{"formula": "Ca-Cu compound Ca4Cu", "sg": "Pm-3m, No. 221", "case": "Ca_i^{0}, supercell of 40 atoms", "xc": "r2SCAN", "largest shift of a host atom [Å]": 2.870}
{"formula": "Mn2O7PV", "sg": "Cm, No. 8", "case": "neutral vanadium self-interstitial, supercell of 33 atoms", "xc": "HSE06", "largest shift of a host atom [Å]": 0.915}
{"formula": "Sr3Pd4Sb4 (strontium palladium antimonide)", "sg": "Immm, No. 71", "case": "Pd_i^{0}, supercell of 33 atoms", "xc": "r2SCAN", "largest shift of a host atom [Å]": 0.440}
{"formula": "La-Pd-Zn-In compound La2Pd4Zn3In", "sg": "P-4m2, No. 115", "case": "La_i^{0}, supercell of 30 atoms", "xc": "r2SCAN", "largest shift of a host atom [Å]": 1.033}
{"formula": "GeMg3N8Si4", "sg": "C2, No. 5", "case": "V_N^{0} (site 3 of 4), supercell of 32 atoms", "xc": "r2SCAN", "largest shift of a host atom [Å]": 1.303}
{"formula": "MgFeCr4O8", "sg": "Imm2", "case": "neutral H interstitial, 28-atom cell", "xc": "PBEsol", "largest shift of a host atom [Å]": 0.702}
{"formula": "Ba-Ga compound BaGa", "sg": "R-3m, No. 166", "case": "Ga_i^{0}, supercell of 28 atoms", "xc": "r2SCAN", "largest shift of a host atom [Å]": 0.108}
{"formula": "Mn-Pt-Ni compound MnPtNi2", "sg": "P4/mmm, No. 123", "case": "O_i^{0}, supercell of 32 atoms", "xc": "r2SCAN", "largest shift of a host atom [Å]": 0.165}
{"formula": "Zr4NbN5 (zirconium niobium nitride)", "sg": "R-3m, No. 166", "case": "H_i^{0}, supercell of 30 atoms", "xc": "r2SCAN", "largest shift of a host atom [Å]": 0.151}
{"formula": "Sr-Au-Zn compound Sr2AuZn3", "sg": "Fmmm, No. 69", "case": "Au_i^{0}, supercell of 36 atoms", "xc": "r2SCAN", "largest shift of a host atom [Å]": 1.141}
{"formula": "Cl2IRbSn", "sg": "P-1, No. 2", "case": "He_i^{0}, supercell of 30 atoms", "xc": "HSE06", "largest shift of a host atom [Å]": 0.227}
{"formula": "Mg-Mn-Sn compound MgMnSn4", "sg": "Fmmm, No. 69", "case": "Mn_i^{0}, supercell of 24 atoms", "xc": "r2SCAN", "largest shift of a host atom [Å]": 0.156}
{"formula": "NbS3Te3W2", "sg": "Cm, No. 8", "case": "V_W^{0} (10-fold site), supercell of 27 atoms", "xc": "r2SCAN+rVV10", "largest shift of a host atom [Å]": 0.154}
{"formula": "Sc-Zr-Ga compound Sc2ZrGa9", "sg": "P4/mmm, No. 123", "case": "C_i^{0}, supercell of 48 atoms", "xc": "r2SCAN", "largest shift of a host atom [Å]": 0.143}
{"formula": "Ba2MnO6Po", "sg": "Fm-3m, No. 225", "case": "Mn_i^{0}, supercell of 40 atoms", "xc": "r2SCAN", "remark": "not the ground state", "largest shift of a host atom [Å]": 0.490}
{"formula": "TaNb7N5 (tantalum niobium nitride)", "sg": "Amm2, No. 38", "case": "H_i^{0}, supercell of 26 atoms", "xc": "r2SCAN", "largest shift of a host atom [Å]": 0.062}
{"formula": "F7FeNa2Ni weberite", "case": "Kr_i^{0}, supercell of 44 atoms", "xc": "PBEsol", "remark": "not the ground state", "largest shift of a host atom [Å]": 2.316}
{"formula": "CsNaTlBi", "sg": "R3m", "case": "neutral Tl interstitial, 32-atom cell", "xc": "r2SCAN", "largest shift of a host atom [Å]": 0.440}
{"formula": "HfS3TeZr", "sg": "P2/m, No. 10", "case": "V_Hf^{0} (12-fold site), supercell of 24 atoms", "xc": "rVV10", "largest shift of a host atom [Å]": 0.380}
{"formula": "La-Ir-Ag-Ga compound La2Ir3AgGa4", "sg": "P-4m2, No. 115", "case": "Ir_i^{0}, supercell of 30 atoms", "xc": "r2SCAN", "largest shift of a host atom [Å]": 0.504}
{"formula": "YPt3P (yttrium platinum phosphide)", "sg": "Pm, No. 6", "case": "Y_i^{0}, supercell of 30 atoms", "xc": "r2SCAN", "largest shift of a host atom [Å]": 0.718}
{"formula": "Rb3BiF6 (rubidium bismuth fluoride)", "sg": "R3, No. 146", "case": "V_F^{0} (site 2 of 2), supercell of 30 atoms", "xc": "r2SCAN", "largest shift of a host atom [Å]": 0.953}
{"formula": "C2GeSi3", "sg": "P-4m2, No. 115", "case": "F_i^{0}, supercell of 48 atoms", "xc": "r2SCAN", "remark": "doubtful: the cell, or its vacuum, may be too small for this result", "largest shift of a host atom [Å]": 1.589}
{"formula": "Cd2HgSeTe2", "sg": "P3m1, No. 156", "case": "H_i^{0}, supercell of 36 atoms", "xc": "r2SCAN", "largest shift of a host atom [Å]": 0.502}